formula  symmetry  functional  result
trigonal Cs3PbCd2F9  P-3m1  r²SCAN with spin–orbit coupling  spin splitting ΔEVB 0.00 meV; k-linear spin-splitting coefficient of the valence band 0.00 eV Å; conduction-band spin splitting 0.00 meV; CB spin-splitting coefficient α 0.00 eV Å
orthorhombic Pd4SnSb  Pnma  r2SCAN  heat of formation -0.47 eV per atom
rhombohedral LaMg2Ni9  R-3m  r2SCAN  Mg quadrupolar coupling magnitude 0.327 MHz; Mg NQR frequency ν_NQR (highest line) 0.098 MHz
orthorhombic Zr2CoPt  Amm2  r2SCAN  DOS(EF) (with SOC) 0.70 per eV per atom; SOC-corrected cohesive energy 5.93 eV per atom
tetragonal SrHg2CdF8  I-4m2  r2SCAN  Hg 5d orbital occupancy per atom 9.9; VBM-referenced center of mass of the occupied Hg 5d partial DOS -3.28 eV; Cd 4d orbital occupancy per atom 10; VBM-referenced center of mass of the occupied Cd 4d partial DOS -5.04 eV; F 2p orbital occupancy per atom 5.7; VBM-referenced center of mass of the occupied F 2p partial DOS -1.88 eV
monoclinic Na2PdH2F8  C2/m  r2SCAN  minimum hydrogen–fluorine bond distance d_min 0.96 angstrom; minimum palladium–fluorine bond distance d_min 1.92 angstrom; minimum sodium–fluorine bond distance d_min 2.34 angstrom
orthorhombic V12Zn3Al  Pmmm  r2SCAN  average atomic basin volume of vanadium from Bader analysis 13.0 Å^3; average atomic basin volume of zinc from Bader analysis 16.5 Å^3; average atomic basin volume of aluminum from Bader analysis 15.2 Å^3
orthorhombic CaNi6Sn6  Immm  r2SCAN  real part ε1 of the complex permittivity for 633 nm light 5.0; imaginary part of the dielectric constant at a wavelength of 633 nm 17
rhombohedral AlCr2VO6  R3  r²SCAN+U  elastic tensor component C15 8.9 GPa
tetragonal Hf3Ru2Pd  P4/mmm  r2SCAN  heat of formation -0.76 eV per atom
tetragonal Sc2AsSe  P4/mmm  r2SCAN  N(EF) 0.38 per eV per atom
cubic Co3InC  Pm-3m  r2SCAN  net magnetization 0.62 T; spin polarization P at the Fermi energy -1 %
Au5AlSn2  C2/m  r2SCAN  N(EF) 0.32 per eV per atom
hexagonal NbRhGa  P-6m2  r2SCAN  absorptive part of the interband relative permittivity at 3 eV 15; absorptive part of the interband relative permittivity at 5 eV 14
triclinic VTeSe  P-1  r²SCAN+rVV10  heat of formation -0.64 eV per atom
cubic Ba6In2NF  Fm-3m  r²SCAN+rVV10  Bader partial charge averaged over Ba sites 1.11 e; Bader partial charge averaged over In sites -1.94 e; Bader partial charge averaged over N sites -1.86 e; Bader partial charge averaged over F sites -0.91 e
La2Ag2Ga3  C2/m  r2SCAN  perceptual lightness L* 81; CIELAB a* -2; CIELAB b* 3; chroma C* 4
tetragonal RaFe2CmO5  P4/mmm  r²SCAN+U  magnitude of the Fe spin magnetic moment with spin-orbit coupling 3.67 Bohr magnetons; absolute local spin moment on curium including SOC 6.34 Bohr magnetons
SiOF2  P21  r²SCAN+rVV10 shifted to the HSE06 gap  refractive index in the long-wavelength limit 1.40; optical permittivity ε_opt 1.96; refractive index at 589 nm 1.40; optical anisotropy Δn in the long-wavelength limit 0.009; double refraction for 589 nm light 0.009; Abbe no. 110
tetragonal Sr2RhCu3Sn4  P-4m2  r2SCAN  absorptive part of the interband relative permittivity at 0.5 eV 52; absorptive part of the interband relative permittivity at 0.75 eV 52; absorptive part of the interband relative permittivity at 1 eV 27; absorptive part of the interband relative permittivity at 1.25 eV 35; absorptive part of the interband relative permittivity at 1.5 eV 19; absorptive part of the interband relative permittivity at 2 eV 9.8
La4CoInBi  Cmcm  r2SCAN  cobalt electric field gradient (Vzz) -12.5 ×10²¹ V/m²; Co quadrupolar asymmetry parameter ηQ 0.01; Co quadrupolar coupling magnitude 127 MHz; Co NQR frequency ν_NQR (highest line) 27.2 MHz; bismuth electric field gradient (Vzz) -9.80 ×10²¹ V/m²; Bi quadrupolar asymmetry parameter ηQ 0.20
cubic PdPtCu4  F-43m  r2SCAN  mean atomic volume 12.6 Å³ per atom
tetragonal Ba2ThHfO6  I4/m  r2SCAN  heat of formation -3.61 eV per atom
B19 Mg0.5Cd0.5  -  r2SCAN  unscreened Drude plasma energy 6.85 eV; lowest principal unscreened plasma frequency 6.20 eV; lowest bulk plasmon energy 9.18 eV; −Re(ε)/Im(ε) at a wavelength of 633 nm 1.5; solar absorptivity of the opaque material 17 %; visible light transmittance of a 10 nm film 15 %
Ba2Mg6ZnAl  R-3m  r2SCAN  ρλ along the worst axis 54.5 ×10⁻¹⁶ Ω m²
orthorhombic Ni3Pt5  Cmmm  r2SCAN  magnitude of the Ni spin magnetic moment with spin-orbit coupling 0.98 Bohr magnetons; magnitude of the Pt spin magnetic moment with spin-orbit coupling 0.34 Bohr magnetons; total ms (with SOC) 4.38 μB per formula unit
tetragonal CaGaBi2  P4/mmm  r²SCAN+rVV10  calcium electric field gradient (Vzz) -0.67 ×10²¹ V/m²; Ca quadrupolar asymmetry parameter ηQ 0.00; Ca quadrupolar coupling magnitude 0.660 MHz; Ca NQR frequency ν_NQR (highest line) 0.141 MHz; gallium electric field gradient (Vzz) 2.40 ×10²¹ V/m²; Ga quadrupolar asymmetry parameter ηQ 0.00
trigonal CeAl2Ge2  P-3m1  r2SCAN  Ge quadrupolar coupling magnitude 11.1 MHz; Ge NQR frequency ν_NQR (highest line) 1.84 MHz
tetragonal Zr4AgAu3  P4mm  r2SCAN  plasma frequency ωp 3.96 eV; square root of the mean-square Fermi velocity 4.80 ×10⁵ m/s; λ × ρ0 15.8 ×10⁻¹⁶ Ω m²; ωp,min 3.63 eV; maximum plasma energy ħω_p 4.11 eV; resistivity–mean free path product along the best axis 14.6 ×10⁻¹⁶ Ω m²
wurtzite-derived Zn2PN3  -  r2SCAN  electron effective mass mn* (density of states) 0.33 m₀; effective density of states in the conduction band at 300 K 4.8e+18 cm^-3; energy difference between the first and second conduction bands 1.92 eV; hole effective mass 0.90 m₀; DOS effective mass m*_DOS (holes) 1.6 m₀; NV (300 K) 5e+19 cm^-3
monoclinic Cs2Rh2NpS6  C2/m  r²SCAN+rVV10  magnitude of the Np spin magnetic moment with spin-orbit coupling 2.72 Bohr magnetons
monoclinic Ga2AlTe3  C2/m  r²SCAN+rVV10  Bader partial charge averaged over Ga sites 0.26 e; Bader partial charge averaged over Al sites 1.87 e; Bader partial charge averaged over Te sites -0.79 e